r2SCAN meta-GGA predicts that HfTaCo (Fmmm, #69) has a lightness in the CIE L*a*b* color space of 80, a CIE a* of 3, a CIELAB b* (+ yellow, − blue) of 5 and a metric chroma C*_ab of 6.

r2SCAN meta-GGA predicts that ScPd2Zn9 (R-3m, #166) has a lightness in the CIE L*a*b* color space of 79, a CIE a* of 1, a CIELAB b* (+ yellow, − blue) of 0.00 and a metric chroma C*_ab of 1.

r2SCAN+rVV10 predicts that Cs2Pb2PaS6 (C2/m) has a lightness in the CIE L*a*b* color space of 52, a CIE a* of -1, a CIELAB b* (+ yellow, − blue) of -7 and a metric chroma C*_ab of 7.

r2SCAN meta-GGA gives YPd2In3 (Immm, #71) a lightness in the CIE L*a*b* color space of 83, a CIE a* of 1, a CIELAB b* (+ yellow, − blue) of 6 and a metric chroma C*_ab of 6.

r2SCAN meta-GGA predicts that LaYAl (I4mm, #107) has a lightness in the CIE L*a*b* color space of 81, a CIE a* of 2, a CIELAB b* (+ yellow, − blue) of 7 and a metric chroma C*_ab of 7.

r2SCAN meta-GGA predicts that LaRhGe2Si (I4mm, #107) has a lightness in the CIE L*a*b* color space of 78, a CIE a* of -1, a CIELAB b* (+ yellow, − blue) of 4 and a metric chroma C*_ab of 4.

r2SCAN meta-GGA gives ScAu8 (I4/mmm, #139) a lightness in the CIE L*a*b* color space of 75, a CIE a* of 21, a CIELAB b* (+ yellow, − blue) of -1 and a metric chroma C*_ab of 21.

r2SCAN meta-GGA predicts that Ca3Cu9Ga2 (Immm, #71) has a lightness in the CIE L*a*b* color space of 82, a CIE a* of 4, a CIELAB b* (+ yellow, − blue) of 5 and a metric chroma C*_ab of 6.

r2SCAN+rVV10 gives SrCaAg2Bi2 (P-3m1) a lightness in the CIE L*a*b* color space of 79, a CIE a* of -4, a CIELAB b* (+ yellow, − blue) of -2 and a metric chroma C*_ab of 4.

r2SCAN meta-GGA predicts that ScZr2P (Cmcm) has a lightness in the CIE L*a*b* color space of 77, a CIE a* of 2, a CIELAB b* (+ yellow, − blue) of 4 and a metric chroma C*_ab of 5.

r2SCAN meta-GGA gives CaMg3Ga2 (Immm) a lightness in the CIE L*a*b* color space of 85, a CIE a* of 0.00, a CIELAB b* (+ yellow, − blue) of 0.00 and a metric chroma C*_ab of 0.00.

r2SCAN meta-GGA predicts that Pt3Cu4Au2 (C2/m) has a lightness in the CIE L*a*b* color space of 83, a CIE a* of 0.00, a CIELAB b* (+ yellow, − blue) of 6 and a metric chroma C*_ab of 6.